mBEEF run on VNIBr3 (No. 2) (remark: doubtful: it includes the strain energy of another functional's geometry) finished: E_form = -0.55 eV atom⁻¹
SCAN run on InScMo2O8 (P-3m1) finished: E_form = -2.40 eV atom⁻¹
r2SCAN run on Al5N3PAs (No. 44) finished: E_form = -0.95 eV atom⁻¹
r²SCAN+SOC run on Mg4LiAg2 (No. 166) finished: E_form = -0.13 eV atom⁻¹
LDA run on Co4RuWSi4 (No. 65) finished: E_form = -0.23 eV atom⁻¹
HSE06 run on FeNi5 (No. 187) finished: E_form = -0.05 eV atom⁻¹
LDA run on Hf2Ti3NbN6 (P-6m2) (remark: doubtful: it includes the strain energy of another functional's geometry) finished: E_form = -1.96 eV atom⁻¹
PET-OMAD-S (machine-learned potential) run on CaMgSb (No. 139) finished: E_form = -0.77 eV atom⁻¹
LDA run on Hf2SiC (No. 194) finished: E_form = -0.88 eV atom⁻¹
LDA run on HfZrO4 (Pc) (remark: doubtful: it includes the strain energy of another functional's geometry) finished: E_form = -4.09 eV atom⁻¹
PET-OMat-S (machine-learned potential) run on TiV2Mn3 (No. 123) finished: E_form = -0.32 eV atom⁻¹
PBEsol run on K2PtTe2 (No. 36) finished: E_form = -0.77 eV atom⁻¹